First-principles data

product adduct of SiCl₂(NH₂)(CH₂CH₂CH₃) and SiCl(OSiH₃)₃ resulting from the gas-phase reaction between SiCl₃(CH₂CH₂CH₃) and Si(NH₂)(OSiH₃)₃, singlet; second reactant: a molecular model of an amino group on oxide; surface modeled: silicon oxynitride; ωB97X-D3(BJ); entropy with respect to the infinitely separated reactants (298 K, 1 bar) -200.7 J/(mol K); overall charge on the first reactant's atoms by Hirshfeld (stockholder) partitioning 0.01 e
intermediate of the gas-phase abstraction MoO2I2 + SiCl3 → MoO2I + SiCl3I, doublet, with both the old and the new bonds; ωB97X-D3(BJ); entropy with respect to the infinitely separated reactants (298 K, 1 bar) -157.5 J/(mol K); overall charge on the first reactant's atoms by Hirshfeld (stockholder) partitioning -0.20 e; total spin population on the atoms of the first reactant 0.98
the reactant complex of the gas-phase reaction MoCl5 + Si(OH)(OSiH3)3 → Mo(OSi(OSiH3)3)Cl4 + HCl, doublet; second reactant: a molecular model of a lone silanol; surface modeled: silica; ωB97X-D3(BJ); entropy with respect to the infinitely separated reactants (298 K, 1 bar) -209.1 J/(mol K); overall charge on the first reactant's atoms by Hirshfeld (stockholder) partitioning -0.05 e; total spin population on the atoms of the first reactant 0.98
the reactant complex of the gas-phase reaction Hf(CH3O)3Cp + C6H5OH → Hf(OC6H5)(CH3O)2Cp + CH3OH, singlet; second reactant: a molecular model of a phenolic hydroxyl; surface modeled: an oxidised carbon mask, or a resist; ωB97X-D3(BJ); entropy with respect to the infinitely separated reactants (298 K, 1 bar) -196.9 J/(mol K); overall charge on the first reactant's atoms by Hirshfeld (stockholder) partitioning 0.06 e